Simulation summary

[LDA on r2SCAN+rVV10 geometries] bulk α-PbO2-type (Pbcn) GeO2 (remark: not checked against measurements): total energy minus that of the bulk rutile (P42/mnm) phase = 91.3 meV per cation